First-principles data

Au2Mg2Sr2Si3Ge (C2, monoclinic) was studied in WC, where its density of states within about 0.2 eV of the Fermi level equals 0.247 states/eV per atom.